Simulation summary

Formula, Symmetry, Case, experiment, Functional, Calculated band gap [eV]
indium antimonide, -, uniaxial strain ε = +1% along [111], "unstrained InSb (sphalerite, F-43m): band gap = 0.18 eV (at Γ)", DFT-PBE, 0.00
C15 HfZn2, Fd-3m, +1.5% shear strain between [001] and [110], "unstrained HfZn2 (cubic Laves, MgCu2 type, Fd-3m): band gap = 0 eV (a metal, no gap)", DFT-PBEsol, 0.00